Computed values

CaIrInSn in Cmc2<sub>1</sub>, No. 36; r²SCAN; Ir quadrupolar coupling magnitude: 144 MHz; highest ν<sub>NQR</sub>(Ir): 79.0 MHz
HgV<sub>2</sub>O<sub>2</sub>F<sub>8</sub> in P-1, No. 2; r2SCAN+rVV10; zz component of the Hg electric-field-gradient tensor in its principal axis system: -18.6 ×10²¹ V/m²; EFG asymmetry parameter η at the Hg site: 0.80; Hg quadrupolar coupling magnitude: 175 MHz; highest ν<sub>NQR</sub>(Hg): 96.1 MHz
SrRuIrGe<sub>2</sub> in I-4m2, No. 119; r²SCAN; Ru quadrupolar coupling magnitude: 25.6 MHz; highest ν<sub>NQR</sub>(Ru): 7.67 MHz; zz component of the Ir electric-field-gradient tensor in its principal axis system: 14.6 ×10²¹ V/m²; EFG asymmetry parameter η at the Ir site: 0.00; Ir quadrupolar coupling magnitude: 288 MHz; highest ν<sub>NQR</sub>(Ir): 144 MHz
Sb(0001)–lithiophosphate-structured Li<sub>3</sub>PO<sub>4</sub>(010) interface; r2SCAN+rVV10; interfacial spacing d: 2.99 Å
Ba3Pd7Au2 in R-3m, 197Au Mössbauer spectrum; r²SCAN; Mössbauer quadrupole splitting of gold: -3.01 mm/s; zz component of the Au electric-field-gradient tensor in its principal axis system: -28.4 ×10²¹ V/m²; EFG asymmetry parameter η at the Au site: 0.00
Bi<sub>2</sub>Te<sub>2</sub>O<sub>5</sub>(TeO<sub>3</sub>)<sub>2</sub> in P2<sub>1</sub>/c, No. 14, substitutional Sn impurity at the Bi site (SnBi), crystallographic site 4e at (0.14, 0.12, 0.08), synthesis conditions most favoring the defect; r2SCAN with HSE06 band edges; E<sub>f</sub>(q = +1, E<sub>F</sub> = E<sub>VBM</sub>): -0.62 eV
a-AsSbSe (atomic ratio As:Sb:Se = 13:10:77); HSE06 (remark: a learned potential made the glass; the network and its density may be an artifact of the potential); calculated band gap E<sub>g</sub> excluding band-tail states: 2.094 eV
Rh<sub>2</sub>PtIn in I-4m2, No. 119; r2SCAN+SOC; m<sub>orb</sub>(Pt) for M ∥ c: 0.024 Bohr magnetons; local orbital moment on Pt for spin quantisation along the a axis: 0.029 Bohr magnetons
Sc<sub>2</sub>Rh<sub>2</sub>O<sub>7</sub> in Fd-3m, No. 227; r²SCAN; spin-wave stiffness constant D: 280 meV Å²; exchange stiffness constant: 1.9 pJ/m
Ni<sub>2</sub>RuIr in Cm, No. 8; r²SCAN; zz component of the Ir electric-field-gradient tensor in its principal axis system: -8.56 ×10²¹ V/m²; EFG asymmetry parameter η at the Ir site: 0.42
NiPd<sub>4</sub>Cu in P4/mmm, No. 123; r2SCAN+SOC; anisotropy constant K: -0.34 MJ/m³; magnetocrystalline energy: -0.18 meV per magnetic atom
interface between Ca<sub>0.6</sub>Al<sub>0.4</sub>O<sub>1.2</sub> and monolayer MoTe<sub>2</sub>; r²SCAN (remark: a learned potential made the glass; this method failed its lab check); gate dielectric density: 2.851 g/cm^3; high-frequency dielectric constant of the insulator: 2.908